Crystal, Symmetry, Functional, Result
NiMn2I6, "C2/m, monoclinic", r2SCAN+U+rVV10 shifted to the HSE06 gap, refractive index n for 589 nm light polarised at 29° to the c axis 2.28; refractive index along the b axis at 589 nm 2.38; refractive index for 589 nm light polarised at an angle of 44° to the a-axis 2.38
LiBiS2, "R-3m, rhombohedral", r2SCAN shifted to the HSE06 gap + spin-orbit coupling, ordinary refractive index at 589 nm 4.12; refractive index n_c at 589 nm 3.66